H-decorated C_O defect in the near-interface region of a-Al2O3 on bixbyite In2O3(001), in bixbyite In2O3, 6.2 Å from interface 1 | TASK (remark: one site in one model; includes a wider rearrangement of the stack; the same calculation in HSE06 missed its lab check) | ε(+3/-1) − E_VBM of bixbyite In2O3: 1.67 eV